{"formula": "Na2ScO6I", "sg": "R-3", "case": "(11-20) facet, 8.2 Å thick film", "xc": "r2SCAN+D3(BJ)", "E_surf [J/m^2]": 1.75}
{"formula": "IrPt3Ni3", "sg": "R-3", "case": "(10-11) facet, 11.0 Å thick film", "xc": "DFT (LDA)", "remark": "doubtful: it includes the strain energy of another functional's geometry", "E_surf [J/m^2]": 3.06}
{"formula": "hexagonal ZrO", "case": "(10-10) facet, 12.1 Å thick film", "xc": "DFT-PBEsol", "E_surf [J/m^2]": 2.38}
{"formula": "CsLiZrF6", "sg": "P312", "case": "(11-20) facet, 8.2 Å thick film", "xc": "DFT-PBEsol", "E_surf [J/m^2]": 0.53}